According to DFT-r2SCAN, O-doped 3C-SiC (F-43m, 7.6×10²⁰ cm⁻³, 1.56% of Si sites substituted) (periodic array of neutral dopants, at the undoped r2SCAN lattice, second-lowest competing form, site symmetry -43m) (remark: not checked against measurements) has an energy relative to the lowest-energy form with site symmetry mm2 of 0.58 eV, a mean bond distance between the oxygen atom and its first neighbours of 1.946 Å and a displacement Δr of O relative to the host lattice site of 0.00 Å.
According to r2SCAN+rVV10, 2H-MoS₂ (P63/mmc) substitutionally doped with tin to 7.7×10²⁰ cm⁻³ (4.17% of the molybdenum sites) (bulk layered crystal, periodic array of neutral dopants, at the undoped r2SCAN+rVV10 lattice, a competing form, site symmetry -6m2) (remark: not checked against measurements) has an energy relative to the lowest-energy form with site symmetry mm2 of 0.03 eV, a mean bond distance between the tin atom and its first neighbours of 2.528 Å, a displacement Δr of Sn relative to the host lattice site of 0.00 Å and a total magnetization per dopant atom of 1.98 Bohr magnetons.